Calculated properties

compound  space group  system  functional  result
ScCuZnAl  F-43m  -  r²SCAN  wavenumber of the lowest-lying optical phonon at the Brillouin zone centre (negative if imaginary) 130.7 cm^-1; electron-phonon coupling parameter 0.272; conduction-electron mean free path at 300 K 12.38 nm
YCd$_{2}$AsO$_{6}$  No. 146  on the lattice of YCd2SbO6  r²SCAN  calculated minimum direct band gap 1.991 eV